First-principles data

Au2HgSiTe4 in I-42m / r2SCAN+SOC / E_f: -0.07 eV per atom